DFT results

gas-phase dissociation Se(NEt2)(OH)⁻ → Se(OH) + NEt2⁻; ωB97M-V//ωB97X-D3(BJ) (remark: not checked against measurements); dissociation energy (T = 0 K) 1.77 eV
gas-phase dissociation MnCp(CO)(CNMe)⁻ → Mn(CO)(CNMe) + Cp⁻, CNMe: methyl isocyanide; ωB97M-V//ωB97X-D3(BJ) (remark: not checked against measurements; spin-contaminated); dissociation energy (T = 0 K) 2.79 eV
gas-phase dissociation BMe2(NC4H8)⁺ → BMe(NC4H8) + CH3⁺, ligand: pyrrolidino; ωB97M-V//ωB97X-D3(BJ) (remark: not checked against measurements); dissociation energy (T = 0 K) 6.05 eV
the gas-phase dissociation GaH2(NiPr2)⁺ → GaH2 + NiPr2⁺ (rearranged); ωB97M-V//ωB97X-D3(BJ) (remark: not checked against measurements); dissociation energy (T = 0 K) 0.53 eV
gas-phase dissociation MnCp(CO)2(CNMe)⁺ → MnCp(CO)2 + CNMe⁺, CNMe: methyl isocyanide; ωB97M-V//ωB97X-D3(BJ) (remark: not checked against measurements; the double hybrid and the other functionals disagree; a ground state's spin is unsure); dissociation energy (T = 0 K) 6.86 eV
the gas-phase dissociation Sb(NEtMe)2(OH)⁻ → Sb(NEtMe)2 + OH⁻; ωB97M-V//ωB97X-D3(BJ) (remark: not checked against measurements; the ion is at best metastable); dissociation energy (T = 0 K) 1.87 eV
the gas-phase dissociation Zr(OMe)4(SMe2)⁺ → Zr(OMe)3(SMe2) + OCH3⁺ (rearranged); ωB97M-V//ωB97X-D3(BJ) (remark: not checked against measurements); dissociation energy (T = 0 K) 4.11 eV
gas-phase dissociation Se(OiPr)2⁺ → Se(OiPr)⁺ + OiPr; ωB97M-V//ωB97X-D3(BJ) (remark: not checked against measurements); dissociation energy (T = 0 K) 3.01 eV